Compound; Symmetry; Method; Heat of formation [eV atom⁻¹]
Ta2NbCN2; Amm2; MACE-MPA-0 (machine-learned potential); -0.74